| compound | space group | system | method | remark | result |
|---|---|---|---|---|---|
| CuAu-ordered Ga0.5Al0.5As | P-4m2 | Au-on-Al substitution (Au_Al), chemically ordered alloy | DD-RSH-CAM | - | luminescence band width at 300 K for capture of a hole by the defect with charge -2 0.20 eV |
| gaseous SiMe2(SMe) | - | name: (methanethiolato)dimethylsilicon | ωB97M-V without VV10//ωB97X-D3(BJ) | not checked against measurements | static isotropic electronic polarizability α_iso 14.0 Å3 |
| pair of neutral V and Te atoms in vacuum | - | lowest state found, E_int/Vnn, with Vnn the nuclear repulsion energy | scalar-relativistic r²SCAN | not checked against measurements; r2SCAN's free V atom has a configuration that isn't the lowest in CCSD(T) | screening function Φ(R = 1.6 Å) 0.00116; screening function Φ(R = 1.8 Å) 0.000326; screening function Φ(R = 2 Å) -0.000136; screening function Φ(R = 2.2 Å) -0.000366 |
| bare monoclinic HfO2(-111) | - | one impact of a neutral 25 eV Cl atom, incident along the normal, aimed at a point 0.1 Å from the highest Hf atom, on a line that passes 1.69 Å from O at the top and 0.10 Å from Hf 0.9 Å below the top, slab at 0 K | r²SCAN molecular dynamics | not checked against measurements; one trajectory, not a mean | number of the slab's bonds left broken (between the atoms that remain, after relaxing) 0.00 |
| an isolated pair of neutral H and P atoms | - | lowest electronic state found, relative to the separate atoms | scalar-relativistic r²SCAN | not checked against measurements | interaction potential at an internuclear distance of 0.25 Å 252.4 eV; interaction potential at an internuclear distance of 0.3 Å 178.5 eV; interaction potential at an internuclear distance of 0.35 Å 132.3 eV; interaction potential at an internuclear distance of 0.4 Å 100.7 eV; interaction potential at an internuclear distance of 0.45 Å 77.47 eV; interaction potential at an internuclear distance of 0.5 Å 59.71 eV |
| c-indium oxide | - | Al-on-In substitution (Al_In), charge +1, spin 1/2, on the In site with 6 O at a mean 2.19 Å, about C2 symmetry, nucleus: In with 6 O at 2.16 to 2.33 Å, 2.33 Å from the atom with the most spin, mean of 2 alike | HSE06 | the isotropic part lacks core polarization | Fermi contact hyperfine parameter a of ¹¹⁵In -37.5 MHz; ¹¹⁵In anisotropic HF coupling A_aniso (A∥ = A_iso + 2A_aniso) -1.48 MHz |
| bare α-Al2O3(0001) | - | ordered monolayer of the phosphonic acid C2H7O3P (R-PO(OH)2 → RPO3H* + H*, R = ethyl, H* on a surface anion), 3.41 molecules per nm², 2 per cell | rev-vdW-DF2 | not checked against measurements; protons moved, so the layer isn't quite the equation's product; includes a rearrangement of the surface | grafting energy per molecule from the vapour onto the ungrafted surface (favourable when negative) -3.77 eV; SAM formation energy per area vs the unfunctionalized surface and gas-phase precursor (favorable when negative) -12.9 eV/nm² |
| the reaction CCHCHC(C)CCHO* → CCHCHC(C)C* + HCO* on Ru(0001) | - | - | rev-vdW-DF2 | this method missed its lab check | barrier height from the adsorbed reactant to the transition state 0.78 eV |
| CsCl-type NiAl Σ3 (111)[1-10] symmetric tilt boundary with P replacing Ni | - | areal solute density 7.04 atoms/nm² | r2SCAN | the solute changed the boundary's structure | shortest P-Ni contact 2.19 angstrom; shortest P-Al contact 2.70 angstrom; Bader charge qB of the P impurity -1.51 e; extra boundary-normal displacement of the grains compared with the clean boundary (positive = expansion) 0.76 angstrom |
| amorphous MoO3 with 4.1 OH per nm² (a model of molybdenum's native oxide) | - | tetrakis(dimethylamido)molybdenum adsorbed, 1.46 nm² cell | optB88-vdW//r²SCAN+rVV10 | not checked against measurements; one patch of a glass that a learned potential made | molecular adsorption energy (negative if bound) -3.62 eV |
| neutral complex [Ti(C6H11NO4)(OH)2] in water | - | distorted octahedral, singlet, ligand bound by 1 alcohol O, 1 alcohol OH, 1 amine N and 1 carboxyl O, protonated at coordinated alcohol O; ligand, in any protonation state: bicinate | B3LYP-D4/C-PCM with no outer waters | - | largest harmonic vibrational wave number ν̃ 3799 cm^-1 |
| α-cristobalite SiO2(101) with 4.9 single silanols per nm² | - | reaction O-H* + SiH(NMe2)3 → O-Si(NMe2)3* + H2 (first ligand exchange), 1.63 nm² cell | transition-state theory on ωB97M-V//r²SCAN+rVV10 with a CCSD(T) cluster correction | r2SCAN+rVV10 missed its lab check on barriers | log10 k_ads→TS (k in s⁻¹) at 100 °C -12.9; log10 k_ads→TS (k in s⁻¹) at 200 °C -7.4; log10 k_ads→TS (k in s⁻¹) at 300 °C -3.8; log10 k_ads→TS (k in s⁻¹) at 400 °C -1.3 |